Compound; System; Method; Valence band maximum below the vacuum level [eV]
MoO₃; 2D sheet, +1.5% biaxial strain in its plane; PBEsol; 8.6